Calculated properties

LDA gives PtSeS in P3m1, #156 (remark: doubtful: it includes the strain energy of another functional's geometry) an alloy formation enthalpy from the P-3m1 parent compounds PtS2 and PtSe2 of 14.22 meV per atom.